First-principles data

When KZr2TaS6 (potassium zirconium tantalum sulfide) [P-31m, No. 162] is calculated with r2SCAN+rVV10, the density is 3.79 g/cm³, the energy above competing phases is 56 meV/atom and the cohesive energy is 5.59 eV/atom.